Simulation summary

* magnesium and hafnium co-doped AlN, hexagonal BN-like polymorph with planarity enforced, 8.33% and 8.33% of cation sites respectively, Al₄₀Mg₄Hf₄N₄₈ SQS supercell, one configuration, coherent with wurtzite (0001) at 0% biaxial strain: DFT (PBEsol) (remark: not checked against measurements) total energy relative to the wurtzite-structure film 288.9 meV per formula unit
* layered hexagonal (held flat) AlN with Zn on 8.33% of the cation sites and Zr on 8.33% of the cation sites, clamped to the wurtzite phase's (0001) plane at -3% biaxial strain, one quasi-random Al40Zn4Zr4N48 cell: HSE06 on r²SCAN+rVV10 geometries (remark: not checked against measurements) total energy relative to the wurtzite-structure film 576.4 meV per formula unit
* layered hexagonal (held flat) GaN with Mg on 8.33% of the cation sites and Zr on 8.33% of the cation sites, clamped to the wurtzite phase's (0001) plane at -2% biaxial strain, one quasi-random Ga40Mg4Zr4N48 cell: HSE06 on r²SCAN+rVV10 geometries (remark: not checked against measurements) total energy relative to the wurtzite-structure film 537.9 meV per formula unit
* layered hexagonal Al₀.₇₅Sc₀.₂₅N with Zr donors on 6.25% of the cation sublattice and compensating metal-site vacancies on 2.08% of it, flat layers imposed, Al₃₂Sc₁₂Zr₃N₄₈ SQS supercell, one configuration, coherent with wurtzite (0001) at -3% biaxial strain: r2SCAN meta-GGA (remark: not checked against measurements) total energy relative to the wurtzite-structure film 395.1 meV per formula unit